Computed values

1. C10H24P2O4 (space group C2/m): DFT-LDA electron band mass 1.96 m₀
2. Mo₂ReSSe₅ (space group Cm), at 4 GPa: rev-vdW-DF2 calculated energy gap 0.00 eV